Simulation summary

When a Ga atom (bonded to 4 O; 3.37 Å from the defect) at interstitial H (charge +1; as a hydroxyl; nearest metals Ga at 2.4 Å, Zn at 2.5 Å, In at 2.7 Å, Ga at 2.8 Å and In at 3.1 Å) in amorphous InGaZnO4 (a-InGaZnO4) is calculated with HSE06 on r2SCAN geometries (remark: such values missed their lab check; a learned potential made the glass), the NQCC C_Q for Ga-71 is 30.1 MHz.